[r2SCAN] W-Re-Al compound WReAl (space group P4/mmm, tetragonal): ρ = 14.83 g/cc, formation energy ΔE_cp relative to the most competing phases = -20 meV per atom, E_coh = 6.63 eV per atom, DOS at the Fermi level = 0.30 per eV per atom